Within B1WC, AlGaS₂Se (space group Cmc2₁) is found to have a computed E_g of 3.17 eV.
Within DFT (LDA), GeMg₂O₄ (space group C2/m) is found to have a computed E_g of 2.88 eV. When GeMg2O4 (spinel, Fd-3m) is measured, the optical gap is 5.1 eV (film, spectroscopic ellipsometry).
CdAl4Sb4S (space group R3m) was studied in DFT-HSE06, where its computed E_g equals 1.34 eV.
Within HISS, rock-salt BiSc (space group Fm3̄m) is found to have a computed E_g of 0.00 eV.
Cr2Te2BrI (space group Pmm2) (no spin) was studied in DFT-HSE06, where its computed E_g equals 0.00 eV.
Within evGW0@PBEsol, β-acetonitrile (C2H3N) (space group Cmc21) (at 2 GPa) is found to have a computed E_g of 10.24 eV.
Within r2SCAN+rVV10, S₃Se₂TeTi₃ (space group P3m1) is found to have a computed E_g of 0.00 eV.
Within SCAN0, RaSb2O6 (space group P-31m) (+3% biaxial strain in the (0001) plane, other dimensions held) is found to have a computed E_g of 4.96 eV.
AgBiCu (space group I4/mmm) (fixed AgCuSn cell) was studied in DFT-HSE06, where its computed E_g equals 0.00 eV.
MgSc₂Se₂Te₂ (space group C2) was studied in HSE03, where its computed E_g equals 2.04 eV.
Within GW (G0W0@PBEsol), AgCN (space group R3m) (-1% equibiaxial strain in (112̄0)) is found to have a computed E_g of 5.49 eV.
Fr₂H₆Hf (space group P3̄m1) was studied in DFT-HSE06, where its computed E_g equals 3.32 eV.
Within B3LYP, CaZn2O3 (space group Immm) (at 20 GPa) is found to have a computed E_g of 3.72 eV.
AlCuNi (space group Imma) was studied in DFT (LDA), where its computed E_g equals 0.00 eV.
Within evGW0@r2SCAN, Al₄InN₂P₃ (space group R3m) (+1% equibiaxial strain in (0001)) is found to have a computed E_g of 1.01 eV.
Within DFT-PBEsol, Mg₄Se₅Sn₃Te₂ (space group R3m) is found to have a computed E_g of 0.19 eV.